Computed values

With DFT (PBEsol), we obtain for a (110) film of Al5 Cu1 (approximately 9 Å thick, {111} in cubic notation) (remark: doubtful) a density of states within about 0.2 eV of the Fermi level of 0.456 states/eV per atom.
With DFT (PBEsol), we obtain for Au4 Ti1(100) (I4/m, tetragonal) (9.7 Å thick layer) a density of states within about 0.2 eV of the Fermi level of 0.624 states/eV per atom.
Calculations on Al2 Sn4 Sr3(010) (C2/m, monoclinic) (6.8 Å thick layer) with DFT (r2SCAN) yield a density of states within about 0.2 eV of the Fermi level of 0.385 states/eV per atom.
Calculations on Ag4 Zn1(110) (C2/m, monoclinic) (10.2 Å thick layer) with DFT (r2SCAN) yield a density of states within about 0.2 eV of the Fermi level of 0.308 states/eV per atom.
Calculations on Pt1 Rh1(10-11) (R-3m, rhombohedral) (9.4 Å thick layer) with WC yield a density of states within about 0.2 eV of the Fermi level of 1.823 states/eV per atom.
With DFT (PBEsol), we obtain for HfTiNiSi3 (Amm2) a density of states within about 0.2 eV of the Fermi level of 0.722 states/eV per atom.
With optB86b-vdW, we obtain for Cr4 Ni1(010) (Fmmm, orthorhombic) (7.7 Å thick layer) a density of states within about 0.2 eV of the Fermi level of 1.208 states/eV per atom.
With hybrid DFT (HSE06), we obtain for the (11-20) surface of Sr2Ca4La (P3m1) (5.8 Å film) (remark: doubtful) a density of states within about 0.2 eV of the Fermi level of 1.181 states/eV per atom.
Calculations on the (001) surface of Au6Ag2Zn3 (C2/m) (10.3 Å film) with r2SCAN+D4+SOC yield a density of states within about 0.2 eV of the Fermi level of 0.273 states/eV per atom.
Calculations on Co3 Fe5 Ni1 Pt1(110) (P4mm, tetragonal) (5.8 Å thick layer) with DFT (r2SCAN) yield a density of states within about 0.2 eV of the Fermi level of 0.548 states/eV per atom, a spin polarisation near the Fermi level of -54.42 % and a largest spin moment on one atom of 3.349 μB.
Calculations on a (100) film of Ge2 La1 Pt1 Rh1 (approximately 8 Å thick, indexed in the unit cell of the ordered structure) with hybrid DFT (HSE06) yield a density of states within about 0.2 eV of the Fermi level of 0.485 states/eV per atom.
Calculations on CeNi2Si2 (I4/mmm) with DFT (r2SCAN) yield a density of states within about 0.2 eV of the Fermi level of 1.008 states/eV per atom.
Calculations on Ge2 Sc1 Y2(100) (P4/mbm, tetragonal) (7.3 Å thick layer) with DFT-LDA yield a density of states within about 0.2 eV of the Fermi level of 1.279 states/eV per atom.
With optPBE-vdW, we obtain for Mg1 Ru2 Sc3(110) (P4/mmm, tetragonal) (9.1 Å thick layer) (remark: doubtful) a density of states within about 0.2 eV of the Fermi level of 0.853 states/eV per atom.
Calculations on In2Ga3N3As2 (Cm) with DFT (PBEsol) yield a density of states within about 0.2 eV of the Fermi level of 0.094 states/eV per atom, a shear modulus (Hill average) of 46.02 GPa, a Young's modulus (Hill average) of 120.5 GPa, a Poisson's ratio (Hill average) of 0.309, a Vickers hardness (empirical estimate) of 6.949 GPa and a longitudinal speed of sound in a polycrystal of 5.164 km/s.
Calculations on BaSc2S3 (P-3m1) with optB88-vdW yield a density of states within about 0.2 eV of the Fermi level of 0.487 states/eV per atom, a shear modulus (Hill average) of 43.37 GPa, a Young's modulus (Hill average) of 109.6 GPa, an elastic constant C11 of 129.3 GPa, an elastic constant C12 of 38.20 GPa and an elastic constant C13 of 61.24 GPa.
With mBEEF, we obtain for Ag3 Pt1(11-20) (R-3m, rhombohedral) (8.4 Å thick layer) (remark: doubtful) a density of states within about 0.2 eV of the Fermi level of 0.390 states/eV per atom.
Calculations on Nb1 Ti1 V1 (P4/nmm, tetragonal) with hybrid DFT (HSE06) yield a density of states within about 0.2 eV of the Fermi level of 1.062 states/eV per atom.
With DFT (PBEsol), we obtain for the (001) surface of Sc4BBi2 (I4/mmm) (7.5 Å film) a density of states within about 0.2 eV of the Fermi level of 0.780 states/eV per atom.
Calculations on Cu1 Ge2 Hf1(100) (P4/nmm, tetragonal) (7.5 Å thick layer) with vdW-DF3-opt1 yield a density of states within about 0.2 eV of the Fermi level of 0.627 states/eV per atom.
Calculations on the (100) surface of CoNi3 (Imm2) (7.3 Å film) with DFT (PBEsol) yield a density of states within about 0.2 eV of the Fermi level of 1.431 states/eV per atom, a spin polarisation near the Fermi level of -84.62 % and a largest spin moment on one atom of 1.971 μB.
With HSE12s, we obtain for Mo1 W1(100) (P4/nmm, tetragonal) (6.7 Å thick layer) a density of states within about 0.2 eV of the Fermi level of 0.625 states/eV per atom.
With HSE12, we obtain for Cu8 Si1(100) (I4/mmm, tetragonal) (3.8 Å thick layer) a density of states within about 0.2 eV of the Fermi level of 0.240 states/eV per atom.
Calculations on Ag2 Mg1 Se4 Te1(110) (Imma, orthorhombic) (13.9 Å thick layer) with optB86b-vdW yield a density of states within about 0.2 eV of the Fermi level of 0.410 states/eV per atom.
Calculations on the (110) surface of Pd5Ge (C2/m) (13.3 Å film) with HISS yield a density of states within about 0.2 eV of the Fermi level of 0.317 states/eV per atom.
With DFT-LDA, we obtain for the (11-20) surface of Ru5Pt (P-6m2) (5.4 Å film) a density of states within about 0.2 eV of the Fermi level of 1.447 states/eV per atom.
Calculations on Nb1 S2 Se2 Sn1 (C2/m, monoclinic) with DFT (r2SCAN) yield a density of states within about 0.2 eV of the Fermi level of 0.414 states/eV per atom.
Calculations on a sheet of Hf3 Te8 Ti1 (R-3m, rhombohedral) (1L) with rVV10 (remark: doubtful) yield a density of states within about 0.2 eV of the Fermi level of 0.280 states/eV per atom.
With DFT (PBEsol), we obtain for the (100) surface of CePtSi (I41md) (10.2 Å film) a density of states within about 0.2 eV of the Fermi level of 2.412 states/eV per atom.
With DFT (r2SCAN), we obtain for Hf1 N5 Ti2 Zr2(001) (Immm, orthorhombic) (15.6 Å thick layer) (remark: doubtful) a density of states within about 0.2 eV of the Fermi level of 0.439 states/eV per atom.
With rev-vdW-DF2, we obtain for Cu2 Hf1 Si2 (I4/mmm, tetragonal) a density of states within about 0.2 eV of the Fermi level of 0.258 states/eV per atom.
Calculations on the (110) surface of Y2ZnIn (P4/mmm) (7.6 Å film) with EV93 yield a density of states within about 0.2 eV of the Fermi level of 0.871 states/eV per atom.